First-principles data

TaRu<sub>7</sub> (P-6m2) (temperature: 1600) was studied in PET-MAD, by classical dynamics, where its mean CLTE, 300 K to 1600 K (MD, universal potential) equals 8.1 10⁻⁶/K.
Cu<sub>4</sub>TeS<sub>3</sub> (Pmn2<sub>1</sub>) was studied in r2SCAN+rVV10, where its ρ equals 5.34 g/cm^3, its signed distance to the hull of all other phases (positive above) equals 40 meV per atom, its atomisation energy per atom equals 3.73 eV per atom and its density of states at the Fermi energy equals 0.68 per eV per atom.
stannite CuZn<sub>2</sub>GaSe<sub>4</sub> (I-42m) was studied in HSE06 hybrid DFT, where its calculated minimum direct band gap equals 1.80 eV.
HgInAsSe (R3m) was studied in HSE06 with spin-orbit coupling where it matters, averaged at 300 K, over all directions, where its average hole effective mass (HSE06) equals 0.31 m₀.